PET-OMat-S (machine-learned potential) predicts that Rb3Cl2Br [P-3m1] has a lowest optical phonon frequency at Γ (imaginary shown as negative) of 59.06 cm-1.